{"formula": "LiC", "sg": "Immm", "case": "pressurized to 2 GPa", "xc": "DFT-r2SCAN", "longest distance from C to its first shell of neighbours [Å]": 1.250, "change in volume [%]": -4.304}